First-principles data

We ran DFT (r2SCAN) on Ca4Rh3H12 (Im-3m) and found that its interband ε2 (3 eV) is 0.71 and its interband ε2 (5 eV) is 4.3.

We ran DFT (r2SCAN) on Pt2RhSb (P4/mmm) and found that its interband ε2 (3 eV) is 22 and its interband ε2 (5 eV) is 9.8.

When YScNiRu (P4mm) is calculated with DFT (r2SCAN), the interband ε2 (3 eV) is 13 and the interband ε2 (5 eV) is 10.

We ran DFT (r2SCAN) on Ba2NiPt3Sn4 (P-4m2) and found that its interband ε2 (0.5 eV) is 54, its interband ε2 (0.75 eV) is 59, its interband ε2 (1 eV) is 32, its interband ε2 (1.25 eV) is 24, its interband ε2 (1.5 eV) is 21 and its interband ε2 (2 eV) is 12.

We ran DFT (r2SCAN) on Mg6Au5 (Immm) and found that its interband ε2 (0.5 eV) is 111, its interband ε2 (0.75 eV) is 80, its interband ε2 (1 eV) is 48, its interband ε2 (1.25 eV) is 33, its interband ε2 (1.5 eV) is 24 and its interband ε2 (2 eV) is 14.

We ran DFT (r2SCAN) on Ti4AgGaC2 (P63/mmc) and found that its interband ε2 (0.5 eV) is 48, its interband ε2 (0.75 eV) is 57, its interband ε2 (1 eV) is 35, its interband ε2 (1.25 eV) is 24, its interband ε2 (1.5 eV) is 17 and its interband ε2 (2 eV) is 13.

When MgZr3N (Pmmm) is calculated with DFT (r2SCAN), the interband ε2 (3 eV) is 12 and the interband ε2 (5 eV) is 6.6.

When CaCuGe2 (Cmcm) is calculated with DFT (r2SCAN), the interband ε2 (0.5 eV) is 30, the interband ε2 (0.75 eV) is 24, the interband ε2 (1 eV) is 18, the interband ε2 (1.25 eV) is 17, the interband ε2 (1.5 eV) is 15 and the interband ε2 (2 eV) is 11.

We ran DFT (r2SCAN) on NiCuZn (C2/c) and found that its interband ε2 (3 eV) is 10 and its interband ε2 (5 eV) is 7.5.

When Heusler UNi2In is calculated with DFT (r2SCAN), the interband ε2 (3 eV) is 9.2 and the interband ε2 (5 eV) is 11.

We ran DFT (r2SCAN) on NbVCP (P63mc) and found that its interband ε2 (0.5 eV) is 53, its interband ε2 (0.75 eV) is 45, its interband ε2 (1 eV) is 41, its interband ε2 (1.25 eV) is 33, its interband ε2 (1.5 eV) is 26 and its interband ε2 (2 eV) is 19.

When CuAg2 (I4/mmm) is calculated with DFT (r2SCAN), the interband ε2 (0.5 eV) is 8.7, the interband ε2 (0.75 eV) is 2.7, the interband ε2 (1 eV) is 5.4, the interband ε2 (1.25 eV) is 3.8, the interband ε2 (1.5 eV) is 1.7 and the interband ε2 (2 eV) is 2.3.

We ran DFT (r2SCAN) on NiZn5 (P-62m) and found that its interband ε2 (0.5 eV) is 67, its interband ε2 (0.75 eV) is 34, its interband ε2 (1 eV) is 25, its interband ε2 (1.25 eV) is 17, its interband ε2 (1.5 eV) is 12 and its interband ε2 (2 eV) is 14.

We ran DFT (r2SCAN) on Ba2Pd6GaAs (R-3m) and found that its interband ε2 (0.5 eV) is 26, its interband ε2 (0.75 eV) is 34, its interband ε2 (1 eV) is 34, its interband ε2 (1.25 eV) is 24, its interband ε2 (1.5 eV) is 20 and its interband ε2 (2 eV) is 16.

When Ca2Pt5Si2 (P4/mmm) is calculated with DFT (r2SCAN), the interband ε2 (3 eV) is 11 and the interband ε2 (5 eV) is 5.7.

When Sc2Pt4InGe (Amm2) is calculated with DFT (r2SCAN), the interband ε2 (0.5 eV) is 40, the interband ε2 (0.75 eV) is 26, the interband ε2 (1 eV) is 27, the interband ε2 (1.25 eV) is 30, the interband ε2 (1.5 eV) is 28 and the interband ε2 (2 eV) is 18.

We ran DFT (r2SCAN) on Ag2Al5 (R-3m) and found that its interband ε2 (3 eV) is 11 and its interband ε2 (5 eV) is 2.5.

When HgGaSbTe (R3m) is calculated with r2SCAN+rVV10, the interband ε2 (3 eV) is 11 and the interband ε2 (5 eV) is 8.0.

When AcHI (R-3m) is calculated with r2SCAN+rVV10, the interband ε2 (3 eV) is 1.4 and the interband ε2 (5 eV) is 5.6.

We ran DFT (r2SCAN) on Sc2MgRh4Ga (R-3m) and found that its interband ε2 (0.5 eV) is 63, its interband ε2 (0.75 eV) is 37, its interband ε2 (1 eV) is 38, its interband ε2 (1.25 eV) is 40, its interband ε2 (1.5 eV) is 22 and its interband ε2 (2 eV) is 14.

We ran DFT (r2SCAN) on La2HfCo (Pnma) and found that its interband ε2 (0.5 eV) is 102, its interband ε2 (0.75 eV) is 65, its interband ε2 (1 eV) is 51, its interband ε2 (1.25 eV) is 40, its interband ε2 (1.5 eV) is 34 and its interband ε2 (2 eV) is 24.

We ran r2SCAN+rVV10 on FrPdTe (C2/m) and found that its interband ε2 (3 eV) is 3.0 and its interband ε2 (5 eV) is 5.0.

When MgAg2Au (F-43m) is calculated with DFT (r2SCAN), the interband ε2 (3 eV) is 4.1 and the interband ε2 (5 eV) is 4.3.

When TiTaVRh (P4mm) is calculated with DFT (r2SCAN), the interband ε2 (3 eV) is 17 and the interband ε2 (5 eV) is 13.